| Compound | System | Method | Magnetic moment within the Al's atomic spheres (at 58.77 fs) [μB] | Magnetic moment within the Al's atomic spheres (at 75.92 fs) [μB] | Magnetic moment within the Al's atomic spheres (at 96.04 fs) [μB] |
|---|---|---|---|---|---|
| pristine AlN(10-10) | recoil ejection of Al from the surface, kick 50° from the outward normal at a random open azimuth to the Al atom, which has 3 Al-N bonds to the surface and lies 0.21 Å below the highest atom, 0.93 nm² cell at 0 K, one trajectory after a recoil of 22.91 eV | r2SCAN molecular dynamics | 0.00 | 0.05 | 0.08 |